Simulation summary

Compound & Space group & Functional & Result \\
\hline
Li$_{11}$Co$_{7}$Mn$_{2}$O$_{20}$ & P-1 & r2SCAN+U & formation energy per atom -1.83 eV/atom \\
Tl$_{3}$SnCl$_{5}$ & C2/m & HSE06 hybrid DFT & theoretical E$_{g}$ 2.95 eV \\